We ran DD-PBE0 on HSE06 geometries on magnesium incorporated on the gallium sublattice complexed with zinc incorporated on the gallium sublattice in hexagonal gallium mononitride (charge 0, spin 1, about Cs symmetry, nucleus: N with 3 Ga at 1.92 to 1.94 Å and 1 Zn at 2.01 Å, 3.22 Å from the atom with the most spin, mean of 2 alike) (remark: probably depends on the cell's size; the sign means little, as η is near 1) and found that its ¹⁴N nuclear quadrupole coupling constant is 0.34 MHz.